Computed values

Formula, Case, Functional, Remark, Result
the reaction Al(C2H5)(acac)* → Al(C2H5)* + acac* on Al-terminated NiAl(100), acac: acetylacetonate, rev-vdW-DF2, this method missed its lab check; the saddle has no imaginary mode on a rigid slab, energy barrier for the surface reaction from the adsorbed initial state 0.92 eV
reaction Ru(Me-amd)2(CO)2* → Ru(CH3NC(CH3)NCH2)(Me-amd)(CO)2* + H* on Ru(0001), "Me-amd: N,N'-dimethylacetamidinate", RPBE//rev-vdW-DF2, -, "energy barrier for the surface reaction from the adsorbed initial state 0.46 eV; transition-state level on the energy profile, with the gas-phase reactant as zero -0.32 eV"
SiH3CH3* → SiH2CH3* + H* over Si-terminated TaSi2(10-12) in the presence of 3.9 N(CH3)2 per nm², surface cell area 1.53 nm², rev-vdW-DF2, "this method missed its lab check on clean surfaces' barriers; an adsorbed state may be short-lived; the surface itself rearranges; the layer rearranges into a higher form than its reference, and a lower one may exist; getting through the layer probably has a higher barrier", energy barrier for the surface reaction from the adsorbed initial state 0.05 eV
reaction Ni(CH2CHCH2)2* → Ni(CH2CHCH2)(CH2CCH2)* + H* on Si-terminated NiSi2(111) precovered with 7.8 H per nm², surface cell area 1.15 nm², rev-vdW-DF2, "this method missed its lab check on clean surfaces' barriers; the layer rearranges into a higher form than its reference, and a lower one may exist; the barrier may be too low, as DFT didn't follow the whole path", "energy barrier for the surface reaction from the adsorbed initial state 1.45 eV; transition-state level on the energy profile, with the gas-phase reactant as zero -0.15 eV; change in apparent activation energy relative to the clean surface, both measured from the gas phase 1.33 eV"
the reaction CH3C(C)CH* → CH2C(C)CH* + H* on Al/Cu-terminated θ-CuAl2(101), -, RPBE//rev-vdW-DF2, -, energy barrier for the surface reaction from the adsorbed initial state 1.54 eV
chd* → cyclo[CH2CHCHCHCHCH]* + H* on Mo(110) with 10.7 F nm⁻² preadsorbed, "1.12 nm² cell, chd: 1,3-cyclohexadiene", RPBE//rev-vdW-DF2, "the layer rearranges into a higher form than its reference, and a lower one may exist; the layer has a lower arrangement that the search missed", energy barrier for the surface reaction from the adsorbed initial state 0.31 eV
"CH3CHCH3* → CH3CCH3* + H* on η2-CuAl(001) (Al/Cu-terminated, axis convention b < c < a)", -, RPBE//rev-vdW-DF2, -, energy barrier for the surface reaction from the adsorbed initial state 1.62 eV
the reaction cyclo[CCCH2CHCCHCHCH]* → cyclo[CCCHCHCCHCHCH]* + H* on Rh(100), -, optB88-vdW//rev-vdW-DF2, the same calculation in rev-vdW-DF2 missed its lab check, energy barrier for the surface reaction from the adsorbed initial state 1.10 eV
SiH2I2(a) → SiHI2(a) + H(a) on Si-terminated Mo3Si(110) predosed to a coverage of 17.0 O atoms/nm², surface cell area 1.35 nm², r²SCAN+rVV10//rev-vdW-DF2, "the same calculation in rev-vdW-DF2 missed its lab check on clean surfaces' barriers; the surface itself rearranges; the layer rearranges into a lower form than its reference; it may split as it lands; the layer has a lower arrangement that the search missed; the barrier may be too high, as the path starts above the reactants' lowest state; the saddle has no imaginary mode on a rigid slab; counts from the reactant's rearranged layer; the top may be too high, as its layer is in a higher form than the reactant's; the search may have missed a lower arrangement of the layer; may include a further rebuilding of the surface; the saddle is mainly another motion than the bond's breaking", energy barrier for the surface reaction from the adsorbed initial state 1.42 eV
SiHCl3* → SiCl3* + H* step on Co/Si-terminated CoSi(100) carrying 2.6 preadsorbed acetylacetonate (acac) ligands per nm², "1.56 nm² cell, acac: acetylacetonate", optB88-vdW//rev-vdW-DF2, the same calculation in rev-vdW-DF2 missed its lab check on clean surfaces' barriers; a lower path may have been missed; DFT didn't follow the whole path, "energy barrier for the surface reaction from the adsorbed initial state 0.94 eV; transition-state level on the energy profile, with the gas-phase reactant as zero 0.25 eV"
Co(CH2CHCH2)(CO)3(a) → Co(CH2CHCH)(CO)3(a) + H(a) on Si-terminated CoSi2(111) predosed to a coverage of 8.1 Cl atoms/nm², surface cell area 1.49 nm², r²SCAN+rVV10//rev-vdW-DF2, "the same calculation in rev-vdW-DF2 missed its lab check on clean surfaces' barriers; the surface itself rearranges; the barrier may be too high, as the path starts above the reactants' lowest state; the layer rearranges into a higher form than its reference, and a lower one may exist", energy barrier for the surface reaction from the adsorbed initial state 2.21 eV
the reaction SiH2I2* → SiHI2* + H* on Si-terminated IrSi(011) (axes b < a < c) precovered with 8.9 Cl per nm², 1.57 nm² cell, RPBE//rev-vdW-DF2, "it may split as it lands; only an estimate, as no saddle converged; the reactant is unbound in this method, so this means little", energy barrier for the surface reaction from the adsorbed initial state 2.35 eV
splitting of surface-bound AlCl3 into surface-bound AlCl2 and Cl on the Al/Co-terminated (110) face of CoAl already carrying 6.6 CO adsorbates per square nanometer, surface cell area 0.91 nm², r²SCAN+rVV10//rev-vdW-DF2, "the same calculation in rev-vdW-DF2 missed its lab check on clean surfaces' barriers; the layer rearranges into a higher form than its reference, and a lower one may exist; the saddle has no imaginary mode on a rigid slab; the slab's lower magnetic state isn't used", energy barrier for the surface reaction from the adsorbed initial state 1.24 eV
reaction Al(CH3CH(CH2)CH3)(acac)* → Al(acac)* + CH3CH(CH2)CH3* on Al-terminated Ni2Al3(10-11), acac: acetylacetonate, rev-vdW-DF2, this method missed its lab check, energy barrier for the surface reaction from the adsorbed initial state 1.14 eV
the reaction MoCl5* → MoCl4* + Cl* on Si-terminated tetragonal MoSi2(112) precovered with 6.5 Cl per nm², 1.24 nm² cell, RPBE//rev-vdW-DF2, "the surface itself rearranges; the layer rearranges into a higher form than its reference, and a lower one may exist; an adsorbed state may be short-lived; the barrier may be far too high, as the path may not begin at the reactant's lowest pose; the saddle has no imaginary mode on a rigid slab; may include a further rebuilding of the surface; the saddle is mainly another motion than the bond's breaking; further bonds break past the saddle; the reactant is unbound in this method, so this means little", energy barrier for the surface reaction from the adsorbed initial state 3.33 eV
CCHCHCCCHCHC* → CHCHCCCHCHC* + C* on Ir(100), -, rev-vdW-DF2, this method missed its lab check, energy barrier for the surface reaction from the adsorbed initial state 1.45 eV
the reaction cyclo[CH(SiI2)CHCHCHCH]* → cyclo[CH(SiI)CHCHCHCH]* + I* on Ni/Si-terminated NiSi(010) (axes b < a < c), -, RPBE//rev-vdW-DF2, a bond is so stretched that an adsorbate may be little more than its pieces, energy barrier for the surface reaction from the adsorbed initial state 0.07 eV
the reaction CH3NCCH* → CH3N* + CHC* on Sc/Si-terminated ScSi(010) (axes c < a < b), -, r²SCAN+rVV10//rev-vdW-DF2, the same calculation in rev-vdW-DF2 missed its lab check, energy barrier for the surface reaction from the adsorbed initial state 1.47 eV
the reaction SiH3* → SiH2* + H* on Si/Ti-terminated C54-TiSi2(131) (axes a < b < c), -, rev-vdW-DF2, this method missed its lab check, energy barrier for the surface reaction from the adsorbed initial state 0.37 eV
the reaction PtF4* → PtF3* + F* on Si-terminated PtSi(011) (axes b < a < c) precovered with 12.7 Pt per nm², 1.58 nm² cell, r²SCAN+rVV10//rev-vdW-DF2, "the same calculation in rev-vdW-DF2 missed its lab check on clean surfaces' barriers; the surface itself rearranges; the layer rearranges into a lower form than its reference; an adsorbed state may be short-lived; the layer has a lower arrangement that the search missed; counts from the reactant's rearranged layer; the top may be too high, as its layer is in a higher form than the reactant's; the layer is metastable", energy barrier for the surface reaction from the adsorbed initial state 0.20 eV
the reaction Ti(CH3)Cl3* → Ti(CH2)Cl3* + H* on Al-terminated γ-TiAl(110) precovered with 3.7 CH3CH(CH2)CH3 per nm², 1.37 nm² cell, r²SCAN+rVV10//rev-vdW-DF2, "the same calculation in rev-vdW-DF2 missed its lab check on clean surfaces' barriers; the layer rearranges into a higher form than its reference, and a lower one may exist; the barrier may be too high, as the path starts above the reactants' lowest state; the surface itself rearranges; may include a further rebuilding of the surface; the slab's lower magnetic state isn't used", energy barrier for the surface reaction from the adsorbed initial state 0.65 eV
reaction ScCp3* → Sc(cyclo[CCHCHCHCH])Cp2* + H* on Al/Sc-terminated Al3Sc(111) precovered with 2.5 (Cp) per nm², surface cell area 2.03 nm², r²SCAN+rVV10//rev-vdW-DF2, "the same calculation in rev-vdW-DF2 missed its lab check on clean surfaces' barriers; the surface itself rearranges; an adsorbed state may be short-lived; only an estimate, as no saddle converged", energy barrier for the surface reaction from the adsorbed initial state 0.94 eV
the reaction Ti(CH3)* → Ti* + CH3* on Si/Ti-terminated Ti5Si3(0001), -, RPBE//rev-vdW-DF2, the program warned about an electronic state, energy barrier for the surface reaction from the adsorbed initial state 0.74 eV
dissociation of adsorbed SiClF into adsorbed SiF and adsorbed Cl on the Si-terminated (021) surface of ZrSi2 (c < a < b setting), -, RPBE//rev-vdW-DF2, "the barrier may be too low, as DFT didn't follow the whole path; the saddle is mainly another motion than the bond's breaking", energy barrier for the surface reaction from the adsorbed initial state 0.38 eV